Computed values

C₁₄H₁₆Cl₂N₂O₆ [P1̄], pressure: 2 GPa by HSE06+D3(BJ) (remark: doubtful) => electron effective mass 6.52 m_e
Te₂Se [P6₃mc], +1.5% uniaxial strain parallel to [0001] by HSE06+D3 => electron effective mass 0.12 m_e
GaAl₄P₅ [I4̄m2], at the lattice parameters of GaAl₄As₅ by mTASK => electron effective mass 0.33 m_e
AgCN [R3m], -0.5% isotropic strain within the (112̄0) plane by HSE06+D3 => electron effective mass 0.65 m_e
K₂AuAgTe₂ [C2/m] by TASK => electron effective mass 0.57 m_e
C₄H₁₂F₄O₂Te₂Pb₂ [P1̄], pressure: 4.5 GPa by HSE06 => electron effective mass 0.72 m_e
C4H8N10S8 [P-1] by rVV10 (remark: doubtful) => electron effective mass 1.83 m_e
Tl₂PbBr₄ [C2/m], -1.2% uniaxial strain parallel to [100] by r2SCAN => electron effective mass 0.30 m_e
MgHCl [P6₃/mmc], +0.75% isotropic strain within the (112̄0) plane by r2SCAN => electron effective mass 0.43 m_e
Pb₃Mg₃SSe₅ [P3m1] by HSE06 => electron effective mass 0.36 m_e
WSnO₄ [Pnna], under +3% shear between [001] and [100] by r2SCAN => electron effective mass 1.52 m_e
CdMg₇S₆Se₂ [P3m1] by PBEsol => electron effective mass 0.24 m_e
BaPbHgO₂Br₂ [Cm] by PBEsol => electron effective mass 0.69 m_e
LaPtSbO₆ [P3̄1c] by PBEsol => electron effective mass 2.68 m_e
Mg3ZnGa2P2N8 [P1] by r2SCAN => electron effective mass 0.32 m_e
Pb₄S₃Te [C2/m], +1.5% uniaxial strain parallel to [100] by PBEsol (remark: doubtful: the gap is so narrow that the bands may be inverted) => electron effective mass 0.12 m_e